r²SCAN predicts that orthorhombic Mg6Ga5Sn (Immm, #71) has a formation enthalpy of -0.1 eV atom⁻¹.
r2SCAN+rVV10 predicts that K2SnTe3 (Cmce) has a formation enthalpy of -0.8 eV atom⁻¹.
r²SCAN predicts that rhombohedral HfTa2Fe9 (R-3m, #166) has a formation enthalpy of -0.1 eV atom⁻¹.
r²SCAN predicts that orthorhombic CaLaPd2 (Pmc21, #26) has a formation enthalpy of -0.8 eV atom⁻¹.
r2SCAN+rVV10 gives Ba2BiMnTe5 (Cmc21) a formation enthalpy of -1.1 eV atom⁻¹.
r²SCAN gives ReB2-type WB2 (P63/mmc, #194) a formation enthalpy of -0.4 eV atom⁻¹.
r²SCAN predicts that MgHf2 (I4/mmm) has a formation enthalpy of 0.0 eV atom⁻¹.
r²SCAN gives MnNi2Ga2 (P-3m1) a formation enthalpy of -0.3 eV atom⁻¹.
r2SCAN+rVV10 predicts that trigonal Tl3Cu2PdBr8 (P-3m1, #164) has a formation enthalpy of -0.6 eV atom⁻¹.
r2SCAN+rVV10 predicts that triclinic Na2PdIBr6 (P1, #1) has a formation enthalpy of -0.8 eV atom⁻¹.
r2SCAN+U predicts that tetragonal Mn2MoO6 (P42/mnm, #136) has a formation enthalpy of -1.9 eV atom⁻¹.
r²SCAN gives monoclinic Zr2Pt4Zn3 (C2/m, #12) a formation enthalpy of -0.8 eV atom⁻¹.
r2SCAN+rVV10 predicts that monoclinic C16H9ClF3N3O2 (Pc, #7) has a formation enthalpy of -0.3 eV atom⁻¹.
r²SCAN gives Ta14AuS2 (R-3) a formation enthalpy of -0.3 eV atom⁻¹.
r2SCAN+rVV10 gives monoclinic C3H7N2O4PS (P21/c, #14) a formation enthalpy of -0.8 eV atom⁻¹.
r2SCAN+U gives Sr3CaMn2Ti2O12 (Cmm2) a formation enthalpy of -3.0 eV atom⁻¹.
r²SCAN gives Na3Gd(BO3)2 (P21/c) a formation enthalpy of -2.7 eV atom⁻¹.
r²SCAN gives Mg5Rh6Ga (Immm) a formation enthalpy of -0.6 eV atom⁻¹.
r²SCAN gives RbNpGeO5 (C2/c) a formation enthalpy of -2.5 eV atom⁻¹.
r²SCAN predicts that orthorhombic NbNi2Cu (Pmmn, #59) has a formation enthalpy of -0.2 eV atom⁻¹.
r²SCAN predicts that ScFe8Al3 (P3m1) has a formation enthalpy of -0.1 eV atom⁻¹.
r²SCAN gives rhombohedral La4RhAg2In (R-3m, #166) a formation enthalpy of -0.5 eV atom⁻¹.
r²SCAN gives rhombohedral BaPd12Si6 (R-3m, #166) a formation enthalpy of -0.7 eV atom⁻¹.
r²SCAN gives tetragonal Sr2CoRu3Si4 (P-4m2, #115) a formation enthalpy of -0.7 eV atom⁻¹.
r2SCAN+rVV10 predicts that monoclinic CoPtS4 (P2/m, #10) has a formation enthalpy of -0.4 eV atom⁻¹.
r²SCAN gives tetragonal Rh4Zn2SnSi (P4/mmm, #123) a formation enthalpy of -0.6 eV atom⁻¹.
r2SCAN+rVV10 gives monoclinic Sr4UN4 (C2/m, #12) a formation enthalpy of -1.2 eV atom⁻¹.
r²SCAN gives tetragonal Sr2Au7Bi (P-4m2, #115) a formation enthalpy of -0.5 eV atom⁻¹.
r²SCAN gives monoclinic Mg3Cu4Al2 (C2/m, #12) a formation enthalpy of -0.1 eV atom⁻¹.
r²SCAN predicts that trigonal Pd4Cu3As2 (P-3m1, #164) has a formation enthalpy of -0.2 eV atom⁻¹.
r2SCAN+U+rVV10 gives hexagonal KVBr3 (P63/mmc, #194) a formation enthalpy of -1.5 eV atom⁻¹.
r2SCAN+rVV10 predicts that triclinic C4H4ClCuN2S (P-1, #2) has a formation enthalpy of -0.1 eV atom⁻¹.